Computed values

r2SCAN+D3(BJ) run on LaCuOSe (lanthanum copper oxyselenide) (P4/nmm), -1.5% biaxial strain parallel to (110) finished: directional harmonic mean hole mass ⟨1/m_h*⟩⁻¹ = 0.677 m₀, strain energy = 3.810 meV per atom, average in-plane stress (tensile positive) = -2.240 GPa; vs experimental value: LaCuOSe (P4/nmm): hole mass 1.6 m_e (1.7e+21 carriers per cm³, 298 K, Mg-doped, degenerate p-type, epitaxial film, free-carrier absorption)
GFN1-xTB (tight binding) run on MoSe2 (molybdenum diselenide), atomically thin sheet finished: average electron effective mass = 0.59 m₀
DFT-PBEsol run on KN3 (potassium azide) (P4/mmm) finished: mass density = 1.972 g/cc, average nearest-neighbor distance ⟨d_NN⟩ = 1.623 Å, lattice parameter along the a axis = 3.547 Å, unit-cell parameter c = 5.428 Å, K-site bond length averaged over the 8 nearest neighbours = 2.938 Å; vs experimental value: KN3 (body-centred tetragonal, I4/mcm): density 2.04 g/cm³
DFT-PBEsol run on IrCo2NiAl4 (Pmmm), -0.75% biaxial strain parallel to (001) finished: lattice parameter along the a axis = 2.870 Å, unit cell dimension b = 5.705 Å, unit-cell parameter c = 5.855 Å, mass density = 8.259 g/cc, average nearest-neighbor distance ⟨d_NN⟩ = 2.468 Å, minimum first-shell distance around Co = 2.439 Å
GW (G0W0@PBE) run on ordered InGa0.5Al0.5O3 (P-6m2) finished: calculated band-gap energy = 3.07 eV
DFT-PBE run on Cs2In2Br3F3 (R3m), +2.4% biaxial strain parallel to (0001) finished: calculated band-gap energy = 2.48 eV
DFT-PBE run on ErCr4Tl8 (I4/mmm) finished: average volume per atom = 24.0 Å³/atom
DFT-PBE run on CoAg (R-3m) finished: formation energy = 0.43 eV per atom
DFT-PBE run on CuIn2 (R3m) finished: average volume per atom = 21.5 Å³/atom
DFT-PBEsol run on β-tin finished: lattice parameter along the a axis = 5.827 Å, unit-cell parameter c = 3.161 Å, mass density = 7.346 g/cc, average nearest-neighbor distance ⟨d_NN⟩ = 3.019 Å; vs experimental value: a = 5.832, c = 3.182 Å (tetragonal, powder, 298 K, X-ray diffraction), density 7.29 g/cm³ (β (white, body-centred tetragonal))
DFT-PBEsol run on ordered Sn0.3Si0.7 (Imm2), at the lattice parameters of Ge3Si7 (remark: doubtful) finished: mean density of states in a window of roughly ±0.2 eV centred on E_F = 0.036 states/eV per atom
DFT-PBEsol run on Fe2S3 (R-3c), -1.5% uniaxial strain along [0001] finished: mean transverse normal strain = 0.376 %
DFT-PBE run on cubic perovskite BTO finished: shear modulus (VRH average) = 107.9 GPa, Young's modulus E in the Hill approximation = 264.6 GPa, elastic stiffness constant C11 = 278.6 GPa, elastic stiffness constant C12 = 101.7 GPa, elastic stiffness constant C44 = 123.3 GPa; vs experimental value: Young's modulus 120 GPa (cubic, ceramic, above Tc), C11 214 GPa (cubic), C12 140 GPa (cubic), C44 108 GPa (cubic, single crystal, paraelectric phase); BaTiO3 (tetragonal, P4mm): shear modulus 67 GPa (polycrystal, 293 K)
DFT-PBE run on Y3Fe3Ga4Al4 (Immm) finished: magnetization M = 0.00 μB per atom
DFT-PBEsol run on SnZrTi2O8 (Pmm2) finished: formation energy = -2.79 eV per atom
HSE03 run on BaSrZrSnO6 (Pmmm) finished: calculated minimum direct band gap = 5.141 eV
PBE+D3(BJ) run on Hg2In (I4/mmm) finished: mean density of states in a window of roughly ±0.2 eV centred on E_F = 0.359 states/eV per atom, Fermi velocity averaged over the Fermi surface = 12.50 10⁵ m/s
PET-MAD-S 1.6 (machine-learned potential) run on GaAlO3 (Cm), -1.6% biaxial strain parallel to (001) finished: average volume per atom = 9.7 Å³/atom
DFT (r2SCAN) run on SrSnHfZrO6 (R3m) finished: calculated band-gap energy = 3.68 eV
HSE06@PBE run on KSrLaTeO6 (F-43m) finished: calculated minimum direct band gap = 5.149 eV
DFT (r2SCAN) run on SnHfSi2O8 (Cmmm), at the lattice parameters of SnGeSi2O8 finished: minimum optical phonon frequency ω_min at the Γ point (imaginary modes negative) = -29.67 cm⁻¹
DFT-PBE run on Ni2Ge (Pnma), +1% biaxial strain in the (100) plane finished: average volume per atom = 12.1 Å³/atom
MACE-MPA-0 (machine-learned potential) run on Mn2Co3Ni3 (P-4m2) finished: elastic stiffness constant C44 = 135.1 GPa, isotropic Poisson ratio (VRH) = 0.264, polycrystalline P-wave velocity = 6.072 km/s, polycrystalline shear wave velocity = 3.439 km/s, Debye temperature Θ_D from the average sound velocity = 505.9 K
DFT-PBE run on LiInC12 (P6/mmm) (remark: doubtful: it relaxed to a cell whose proportions differ from the given one's by over 8%) finished: formation energy = -0.04 eV per atom